The recoil ejection of C from the surface of 4H-SiC(0001), with one OH on each top Si atom (kick along the outward normal to the C atom, which has 4 C-Si bonds to the surface and lies 2.67 Å below the highest atom, 0.98 nm² cell at 0 K) was studied in DFT-r2SCAN (remark: Bader's method divides the host's own bonds unreliably), where its Bader charge on the kicked C atom before the kick equals -2.74 e and its pre-recoil average Bader net charge of the silicon atoms bonded to it equals 2.82 e.